Q: What does PBE+D3(BJ) give for BiSbSe2Br2 (P21/m)?
A: The electron effective mass m* is 0.30 m_0.

Task: estimate the PBEsol result for K3Sb2Cl9 (P321) (+1.5% biaxial strain in the (0001) plane).
Answer: electron effective mass m* 0.90 m_0

Q: What does revTPSS give for InAlN2 (R3m) (-0.8% uniaxial strain along [0001])?
A: The electron effective mass m* is 0.09 m_0.

Task: estimate the LDA result for ordered AlSe0.5S0.5 (P-6m2).
Answer: electron effective mass m* 0.79 m_0

Q: What does r²SCAN give for ordered Hf0.5Zr0.5GeO4 (Amm2)?
A: The electron effective mass m* is 0.29 m_0.

Q: What does r²SCAN give for KZn4As3 (P4/mmm)?
A: The electron effective mass m* is 0.22 m_0.

Q: What does LDA (VWN) give for cubic perovskite PbTiO3 (remark: doubtful)?
A: The electron effective mass m* is 0.65 m_0.

Q: What does PBE give for NaLaPb2O6 (I-42m) (on the lattice of NaLaSn2O6)?
A: The electron effective mass m* is 0.20 m_0.

Q: What does PBEsol+U give for ordered Ba0.5Sr0.5TiO3 (P4mm)?
A: The electron effective mass m* is 0.68 m_0.

Task: estimate the WC result for ordered LaSc0.5Al0.5N2 (R3m) (remark: doubtful: the gap is so narrow that the bands may be inverted).
Answer: electron effective mass m* 0.34 m_0

Q: What does PBE give for a sheet of TiZr2S4Se2 (remark: doubtful)?
A: The electron effective mass m* is 0.49 m_0.

Task: estimate the PBE result for ordered Si2.5Ge0.5N4 (Cc).
Answer: electron effective mass m* 0.49 m_0